Computed values

[LDA] wurtzite-structure AlN containing 16.7 at.% zinc and 16.7 at.% silicon relative to total cations, ε = +3% (biaxial), (0001) film, Al₃₂Zn₈Si₈N₄₈ SQS supercell, collective wurtzite-to-wurtzite inversion via the layered-hexagonal geometry (remark: the same calculation in r2SCAN+rVV10 missed its lab check; real films switch at far lower fields): forward intrinsic coercive field (maximum-slope estimate from the switching path) = 28.6 MV/cm, theoretical intrinsic coercivity from the steepest slope of the polarization-reversal path, backward = 28.7 MV/cm
[r2SCAN] polar orthorhombic (Pca21) Hf0.5Zr0.5O2 with Sr on 3.12% of the cation sites and compensating vacancies on 1.56% of the O sites, (111) film at +2% biaxial strain, one quasi-random Zr16Hf15SrO63 cell, uniform polarization reversal through the tetragonal structure (remark: the same calculation in r2SCAN+rVV10 missed its lab check; the tetragonal structure is no minimum here, so the path may pass by others; real films switch at far lower fields): forward intrinsic coercive field (maximum-slope estimate from the switching path) = 8.4 MV/cm, theoretical intrinsic coercivity from the steepest slope of the polarization-reversal path, backward = 3.7 MV/cm